PET-OMat-S (machine-learned potential) gives MgZn7S4Se4 in #156 a bulk modulus of 60 GPa.

r²SCAN gives K5AuBi2 in #166 a bulk modulus of 16 GPa.

PET-MAD-S 1.6+D3(BJ) (machine-learned potential) predicts that IrTeF in #156 has a bulk modulus of 65 GPa.

SevenNet-0 (machine-learned potential) predicts that Y4IrO3 in Cmmm has a bulk modulus of 133 GPa.

PBEsol gives IrRu4Ni3 in P2/m a bulk modulus of 302 GPa.

MACE-MPA-0 (machine-learned potential) gives V2FeNi5 in #65 a bulk modulus of 206 GPa.

PET-OMat-S (machine-learned potential) gives KRbCd2Co2Cl12 in #5 a bulk modulus of 18 GPa.

SevenNet-l3i5 (machine-learned potential) predicts that Cs3SbF6 in #146 has a bulk modulus of 22 GPa.